Calculated properties

With ωB97X-D3(BJ), we obtain for gaseous Nb(O)H(OiPr)2⁻ (doublet, anion of: hydridodiisopropoxooxoniobium) an unpaired spin population on the terminal O of the central Nb from Hirshfeld analysis of -0.01, an unpaired spin population on the terminal H of the central Nb from Hirshfeld analysis of 0.03, a lowest Hirshfeld spin population on one isopropoxo ligand of 0.05 and a highest Hirshfeld spin population on one isopropoxo ligand of 0.07.
Calculations on the band of the antisymmetric deformation of SiH3 bonded to Si (mixed with the antisymmetric deformation of SiH3 bonded to Ge; 2 modes per cell) at the reacting site after the step Si2H6(g) → SiH3* + SiH3* (at neighbouring atoms of two dimers in one row (bare Si and bare Ge)) on Si(001)-(2×1) surface terminated with hydrogen except at the reaction site (computational cell 2.4 nm² in area) with r2SCAN+rVV10 (remark: not checked against measurements; the product may have lower forms) yield a surface-normal component of the infrared intensity per cell of 4.1 km/mol.
With r2SCAN molecular dynamics, we obtain for one impact of a neutral 25 eV Ar atom on free-standing single-layer graphene (impinging along the normal, 0.1 Å off the middle of the widest gap between top atoms, lateral distances 1.32 Å and 1.36 Å to two C atoms at the top, 0 K slab) (remark: one trajectory, not a mean) a max. Ar depth relative to the highest host atom (positive below, negative above) of -0.86 Å, a r_min(projectile–C) over the trajectory of 1.92 Å and a maximum C recoil energy in the slab of 2.18 eV.
With DFT-r2SCAN, we obtain for an O atom (bonded to 2 In and 1 Zn; 2.95 Å from the defect) at an O vacancy (charge +2; the missing O was bonded to 2 In and 1 Zn; nearest metals Zn at 2.3 Å, In at 2.3 Å, In at 2.8 Å, In at 3.1 Å and In at 3.2 Å) in amorphous In-Ga-Zn oxide (In:Ga:Zn = 2:1:3) (remark: not checked against measurements; a learned potential made the glass; without the cell's charged background, about 0.2 eV higher per unit of positive charge; with the core hole its sign may differ) an initial-state O 1s core-level shift (CLS) from the mean O binding energy in the defect-free film of -0.15 eV and an initial-state ΔBE(O 1s) vs. the same atom without the defect of 0.02 eV.
With DFT-r2SCAN, we obtain for a pair made of magnesium at the indium position and an indium vacancy (Mg_In–V_In) in cubic diindium trioxide (at In sites with 6 O neighbors (average 2.18 Å) and 6 O neighbors (average 2.19 Å), spin moment 2 μB in the 0 charge state and 1 μB in the -1 charge state) (remark: this method missed its lab check) a (0/−) CTL above the VBM of 0.85 eV and a (0/−) CTL below the CBM of 0.82 eV.
With harmonic transition-state theory on r2SCAN+rVV10//rev-vdW-DF2, we obtain for *SiI4 → *SiI3 + *I on the Co/Si-terminated CoSi2(110) facet (remark: the same calculation in rev-vdW-DF2 missed its lab check on barriers) a log₁₀ of the forward rate constant k_f (s⁻¹) at 200 °C of 11.1, a log₁₀ of the forward rate constant k_f (s⁻¹) at 300 °C of 11.4, a log₁₀ of the forward rate constant k_f (s⁻¹) at 400 °C of 11.6, a log10 of the site-normalized backward rate constant in s⁻¹ at unit coverages, 300 °C of -4.0 and a log10 of the reactive sticking probability at 300 °C of 0.0.
With ωB97M-V/SMD//B3LYP-D4 with 12 explicit outer waters, we obtain for the aqueous species Ni(C6H5N3)2(H2O)4²⁺ (octahedral, triplet, ligand bound by 2 ring N, protonated at ring N ×2; ligand, in any protonation state: benzotriazole) a total IAO charge of the explicit outer hydration shell of 0.41 e.
With HSE06 + a hydrogenic model with r2SCAN's band mass, we obtain for Ge on As's site in Al4Sb3As [P-43m] (an ordered alloy) (remark: spin-orbit coupling matters here, and is left out; not checked against measurements) a (0/−) CTL above the VBM of 0.06 eV and a (0/−) CTL below the CBM of 1.37 eV.
Calculations on a pair made of phosphorus at the silicon position and an oxygen vacancy (P_Si–V_O) in zircon-type hafnium(IV) silicate (charge 0, spin 1/2, about Cs symmetry, nucleus: O with 1 Si at 1.63 Å and 2 Hf at 2.13 to 2.26 Å, 5.68 Å from the atom with the most spin) with PBEsol on HSE06 geometries (remark: this charge is never the stable one) yield a ¹⁷O isotropic hyperfine coupling constant of -21.9 MHz, an anisotropic ¹⁷O hyperfine coupling constant b (A∥ = a + 2b) of -1.03 MHz, an oxygen-17 quadrupole coupling constant (QCC) of -2.76 MHz and a net unpaired spin inside the atomic Voronoi polyhedron of 0.011 electrons.
With DFT-r2SCAN, we obtain for a pair made of aluminum at the hafnium position and strontium at the hafnium position (Al_Hf–Sr_Hf) in baddeleyite-type hafnium(IV) oxide (net charge -3 e) a q_Bader(O) for one atom 3.1 Å from the defect center (lower of 2 distinct values at this distance) of -1.41 e, a Bader charge of one O atom 3.1 Å from the defect center (higher value of the 2 types at that distance) of -1.34 e, an average Bader charge of 2 O atoms 3.3 Å from the defect center of -1.29 e, a q_Bader(O) for one atom 3.4 Å from the defect center (lower of 2 distinct values at this distance) of -1.43 e, a Bader charge of one O atom 3.4 Å from the defect center (higher value of the 2 types at that distance) of -1.29 e and a Bader charge on a single O atom at 3.8 Å from the defect centre of -1.42 e.
With DFT-HSE06, we obtain for magnesium at the germanium position (Mg_Ge) in hexagonal germanium(IV) oxide (charge +2, spin 2, about C1 symmetry, nucleus: O with 1 Ge at 1.82 Å and 1 Mg at 2.13 Å, 3.07 Å from the atom with the most spin, mean of 3 alike) (remark: a lower, rearranged state exists; the ground state is unsure) an atomic p spin population ρ_p (PAW sphere) of 0.728 electrons.
With r2SCAN+rVV10, we obtain for BCl3 adsorbed on hydroxylated MgO(111), with 13.1 bridging OH per nm² (coverage 1.09 per nm², intact) (remark: a bond of the surface opens) a shortest B-O bond length between adsorbate and surface of 1.36 Å, a min. d(H···Cl), H-bond with surface O-H as the donor of 1.90 Å and a largest change in B-Cl bond length on adsorption of 0.269 Å.
Calculations on a pair made of antisite arsenic on the gallium sublattice and beryllium at the gallium position (As_Ga–Be_Ga) in gallium monoarsenide (GaAs) (charge 0, spin 1/2, about Cs symmetry, nucleus: As with 3 Ga at 2.46 to 2.47 Å and 1 As at 2.58 Å, with the most spin) with PBEsol on HSE06 geometries (remark: the isotropic part lacks core polarization; in a test radical the isotropic part was over 25% off the all-electron value) yield an A_iso(⁷⁵As) of 203 MHz and a b(⁷⁵As) (anisotropic hf term, A∥ = a + 2b) of 54.4 MHz.
With DFT-r2SCAN, we obtain for an O atom (neighbours Zn at 1.88 Å (which has 4 O), Zn at 1.93 Å (3 O), In at 2.03 Å (5 O); 2.92 Å from the defect) at an O vacancy holding one H (charge -1; as H on metal; the missing O was bonded to 2 In and 2 Zn; nearest metals In at 2.0 Å, Zn at 2.0 Å, In at 2.1 Å, Zn at 2.3 Å and Ga at 3.4 Å) in amorphous In-Ga-Zn oxide (In:Ga:Zn = 2:1:2) (remark: not checked against measurements; a learned potential made the glass; it may ionize in a larger cell; metals trap two of the electrons, and in HSE06 such forms are almost never as stable as charge +1; without the cell's charged background, about 0.2 eV higher per unit of positive charge; with the core hole its sign may differ) an initial-state O 1s core-level shift (CLS) from the mean O binding energy in the defect-free film of -0.66 eV and an initial-state ΔBE(O 1s) vs. the same atom without the defect of -0.62 eV.
With harmonic transition-state theory on rev-vdW-DF2, we obtain for the reaction H2O* + Cl* → HCl* + OH* on Mo(110) precovered with 5.3 Cl per nm² (1.12 nm² cell) (remark: this method missed its lab check on clean surfaces' barriers; the layer rearranges into a higher form than its reference, and a lower one may exist; the saddle has no imaginary mode on a rigid slab) a common logarithm of the rate constant of the forward reaction in s⁻¹ per site, at 200 °C and unit coverages of 2.9, a common logarithm of the rate constant of the forward reaction in s⁻¹ per site, at 300 °C and unit coverages of 4.6 and a common logarithm of the rate constant of the forward reaction in s⁻¹ per site, at 400 °C and unit coverages of 5.9.
With transition-state theory with Eckart tunneling on CCSD(T)//ωB97X-D3(BJ), we obtain for the gas-phase formation of AlH2(C2H5) and SiH3CH2CH3 from AlH(C2H5)2 and SiH4 via ligand exchange (remark: not checked against measurements) a log10 k at 100 °C (high-pressure limit, k in cm³ molecule⁻¹ s⁻¹) of -27.6, a log10 k at 200 °C (high-pressure limit, k in cm³ molecule⁻¹ s⁻¹) of -24.8, a log10 k at 300 °C (high-pressure limit, k in cm³ molecule⁻¹ s⁻¹) of -22.9 and a log10 k at 400 °C (high-pressure limit, k in cm³ molecule⁻¹ s⁻¹) of -21.5.
Calculations on yttrium at the zirconium position (Y_Zr) in monoclinic zirconium(IV) oxide (charge +1, spin 1, about C1 symmetry, nucleus: O with 3 Zr at 2.07 to 2.17 Å, 2.66 Å from the atom with the most spin) with DFT-HSE06 (remark: a lower, rearranged state exists) yield a ¹⁷O isotropic hyperfine coupling constant of -4.79 MHz, an anisotropic ¹⁷O hyperfine coupling constant b (A∥ = a + 2b) of -5.00 MHz, an oxygen-17 quadrupole coupling constant (QCC) of 0.84 MHz, an electric field gradient asymmetry parameter of 0.85, a net unpaired spin inside the atomic Voronoi polyhedron of 0.057 electrons and a net s-electron spin within the atom's projector augmented-wave sphere of 0.002 electrons.
Calculations on a Ga atom (bonded to 5 O; 3.36 Å from the defect) at an O vacancy holding one H (charge -1; as H on metal; the missing O was bonded to 3 Ga and 1 Zn; nearest metals Ga at 1.6 Å, Ga at 1.7 Å, Ga at 2.3 Å, Zn at 2.6 Å and Ga at 3.4 Å) in amorphous Ga-Zn mixed oxide with a molar Ga-to-Zn ratio of 5:1 with HSE06 on r2SCAN geometries (remark: such values missed their lab check; a learned potential made the glass; metals trap two of the electrons) yield a NQCC C_Q for Ga-71 of -11.2 MHz.
Calculations on the reaction Ti(CH3)* → Ti(CH2)* + H* on Si/Ti-terminated Ti5Si3(0001) with r2SCAN+rVV10//rev-vdW-DF2 (remark: the same calculation in rev-vdW-DF2 missed its lab check; run without spin, with rev-vdW-DF2's change with spin added; the program warned about an electronic state) yield an activation energy (E_a) relative to the adsorbed reactant state of 0.81 eV.
Calculations on the reaction O-H* + InMe3 → O-InMe2* + CH4 (first ligand exchange) on dried amorphous SiO2, with strained, exposed Si and 1.4 free OH per nm² (1.45 nm² cell) with transition-state theory on HSE06-D3(BJ)//r2SCAN+rVV10 (remark: r2SCAN+rVV10 missed its lab check on barriers; one patch of a glass that a learned potential made) yield a log10 of the pseudo-first-order rate constant (s⁻¹) for reaction of a free site with the gas at 1 Torr and 300 °C of 3.9 and a log10 of the pseudo-first-order rate constant (s⁻¹) for reaction of a free site with the gas at 1 Torr and 400 °C of 3.4.
With DD-r2SCAN, we obtain for Mg on Si's site next to N on C's site in 4H-SiC [P63mc] (in its lowest form at each charge) (remark: not checked against measurements) a lowest principal value of the force dipole tensor at defect charge q = -1, Fermi level at the top of the valence band (positive when it dilates the crystal) of 5.2 eV, an intermediate principal double-force moment of the defect (elastic dipole, positive = expansive), charge -1, Fermi level at the top of the valence band of 6.1 eV and a highest elastic dipole principal value for the defect with charge -1, Fermi level at the top of the valence band (expansion positive) of 8.0 eV.
With ωB97X-D3(BJ), we obtain for the transition state of the gas-phase ligand exchange Ru(C2H5)Cp(CO)2 + BCl3 → RuCpCl(CO)2 + BCl2CH2CH3 (reaction path with 2S+1 = 1) a breaking Ru–C bond length of 3.08 Å, a Ru-C Mayer bond order (breaking bond) of 0.11, a breaking B–Cl bond length of 1.92 Å, a B-Cl Mayer bond order (breaking bond) of 0.87, a forming Ru–Cl bond length of 3.04 Å and a Mayer bond order (MBO) of the Ru–Cl bond being formed of 0.25.
With DFT-r2SCAN, we obtain for an O atom (bonded to 1 Ga and 2 Zn; 3.98 Å from the defect) at interstitial H (charge +1; as a hydroxyl; nearest metals Ga at 2.4 Å, Zn at 2.5 Å, Ga at 2.5 Å, Ga at 2.6 Å and Zn at 3.3 Å) in amorphous Ga-Zn mixed oxide with a molar Ga-to-Zn ratio of 2:1 (remark: not checked against measurements; a learned potential made the glass; without the cell's charged background, about 0.2 eV higher per unit of positive charge; with the core hole its sign may differ) an initial-state O 1s core-level shift (CLS) from the mean O binding energy in the defect-free film of -0.46 eV and an initial-state ΔBE(O 1s) vs. the same atom without the defect of 0.05 eV.
With ωB97M-V with measured sublimation enthalpies and rev-vdW-DF2's formation energy of the solid, we obtain for the reaction 2 Ni(CH2CHCH2)Cp(g) + 2 SiHCl3(g) → Ni2Si(s) + 2 CpH(g) + SiCl2(g) + 3 C2H2(g) + 4 HCl(g) (remark: this method missed its lab check) a 298 K reaction enthalpy of 6.87 eV.